Calculated properties

BLYP run on Zr4Mo4SiGe3 (No. 6) finished: density of states within about 0.4 eV of the Fermi energy = 0.495 states/eV per atom
MACE-MPA-0 (machine-learned potential) run on RuPd3Ge2Si2 (P4mm), +1.5% biaxial strain in the (001) plane, other dimensions held finished: strain energy per atom = 5.586 meV/atom, average in-plane stress (σxx + σyy)/2 (tensile > 0) = 3.852 GPa
PBEsol run on ZnSiPAs (No. 9) finished: cell parameter a = 7.742 angstrom, unit-cell edge length b = 7.742 angstrom, c-axis lattice parameter = 6.564 angstrom, density ρ = 4.140 g/cc, nearest-neighbor distance averaged over all atoms = 2.307 angstrom, lattice angle β of the conventional cell = 125.6 deg
HSE06 run on K2InBiCl6 (No. 146) finished: theoretical smallest valence-to-conduction band gap at the same k-point = 3.288 eV
mTASK run on Na2PtC6N6 (No. 162), +1.5% (0001) biaxial strain (remark: doubtful) finished: electron effective mass = 4.68 mₑ
r²SCAN run on MgGeTl2In2O8 (No. 8) finished: formation energy = -1.55 eV/atom
PET-MAD-S 1.6 (machine-learned potential) run on MoAu4 (I4/mmm) finished: V/N = 17.3 Å^3/atom
rVV10 run on C2H2N2O (No. 62) finished: V/N = 10.9 Å^3/atom
evGW@r²SCAN run on C10H12N2 (No. 14), pressurized to 1 GPa finished: theoretical smallest valence-to-conduction band gap at the same k-point = 6.811 eV
MACE-MPA-0 (machine-learned potential) run on HfZr2NiSi4 (Pm) finished: shear modulus (VRH average) = 54.22 GPa, Hill-averaged Young's modulus = 142.6 GPa, Poisson's ratio from the Hill-averaged bulk and shear moduli = 0.315, vL (polycrystal) = 5.449 km s⁻¹, vt (polycrystal) = 2.830 km s⁻¹, θD^el = 371.8 K
rev-vdW-DF2 run on Ge3Se2S (Amm2), -1.6% biaxial strain in the (001) plane finished: V/N = 22.6 Å^3/atom
r²SCAN run on HfSnO4 (No. 115), pressurized to 9 GPa finished: volume change = -4.338 %
r²SCAN run on Mo4AuGeC2 (P-6m2), -0.8% uniaxial strain along [11-20] finished: density of states within about 0.2 eV of the Fermi energy = 0.532 states/eV per atom, strain energy per atom = 0.584 meV/atom, longitudinal stress in uniaxial tension (+) or compression (−) = -1.722 GPa
r²SCAN run on Zn2HfSiO6 (R3) finished: V/N = 10.0 Å^3/atom
HSE06 run on Sr3Al2Cd4 (C2/m) finished: V/N = 28.6 Å^3/atom
PET-OMat-S (machine-learned potential) run on LaInSe2 (Pm) finished: shear modulus (VRH average) = 29.53 GPa, Hill-averaged Young's modulus = 74.96 GPa, highest Γ-point phonon frequency of the simulation cell = 183.6 1/cm, Poisson's ratio from the Hill-averaged bulk and shear moduli = 0.269, vL (polycrystal) = 3.832 km s⁻¹, vt (polycrystal) = 2.154 km s⁻¹
rev-vdW-DF2 run on MgSc2Te4 (No. 166) finished: theoretical smallest valence-to-conduction band gap at the same k-point = 1.409 eV
MACE-MPA-0 (machine-learned potential) run on ordered Si0.5Ge0.5O2 (No. 14) finished: formation energy = -2.27 eV/atom
PBEsol run on NaNCO (No. 160) finished: lowest optical-branch frequency at the BZ center (negative for an imaginary mode) = 117.3 1/cm, orientationally averaged electronic relative permittivity εr,∞ = 2.202, n_avg (long-wavelength limit, mean over directions) = 1.484, extraordinary minus ordinary refractive index = 0.262; vs experiment: refractive index 1.627 (F5_1 type, at 589 nm, along c)
r²SCAN0 run on SnGe3Se3Te (No. 38), +1% (100) biaxial strain finished: theoretical smallest valence-to-conduction band gap at the same k-point = 1.250 eV, median optical transition energy = 2.618 eV
r²SCAN+D3(BJ) run on CaSbO3 (R-3) finished: density ρ = 5.013 g/cc, nearest-neighbor distance averaged over all atoms = 2.143 angstrom, cell parameter a = 5.748 angstrom, c-axis lattice parameter = 14.58 angstrom, average distance from the O site to its first coordination shell = 2.099 angstrom
PBEsol run on BaLaFe2O5 (No. 123), spin-paired calculation finished: theoretical band gap = 0.00 eV
r²SCAN run on delafossite AgInO2 (R-3m) finished: shear modulus (VRH average) = 30.19 GPa, Hill-averaged Young's modulus = 83.90 GPa, C11 = 179.8 GPa, C12 = 75.45 GPa, C13 = 86.89 GPa
SevenNet-l3i5 (machine-learned potential) run on BaAgPbGa2 (No. 44) finished: formation energy = -0.37 eV/atom
HSE06 run on Ti6O (No. 162) finished: density of states within about 0.2 eV of the Fermi energy = 0.460 states/eV per atom
MACE-MPA-0 (machine-learned potential) run on PbSrInSbO6 (No. 216) (remark: without LO-TO splitting) finished: top zone-centre optical mode = 748 1/cm
r²SCAN run on Na3ScCl6 (No. 146) finished: V/N = 24.6 Å^3/atom
MACE-MPA-0 (machine-learned potential) run on Sc4RhPt2Ga (R-3m) finished: K0 = 115 GPa
HSE06 run on Pt5SnSb (P4/mmm), at 6 GPa finished: density of states within about 0.2 eV of the Fermi energy = 0.288 states/eV per atom
GAM run on Ti2SSeTe2 (R3m), on the lattice of Mo2SSeTe2 finished: density of states within about 0.2 eV of the Fermi energy = 0.912 states/eV per atom
PET-OMat-S (machine-learned potential) run on K3SF (Pm-3m) finished: shear modulus (VRH average) = 14.57 GPa, Hill-averaged Young's modulus = 36.16 GPa, C11 = 55.01 GPa, C12 = 7.35 GPa, C44 = 10.37 GPa, Poisson's ratio from the Hill-averaged bulk and shear moduli = 0.241
r²SCAN run on Mg4GaSn5 (No. 123), under uniaxial strain of +3% in the [110] direction, other dimensions fixed finished: density of states within about 0.2 eV of the Fermi energy = 0.414 states/eV per atom, strain energy per atom = 3.763 meV/atom, longitudinal stress in uniaxial tension (+) or compression (−) = 1.699 GPa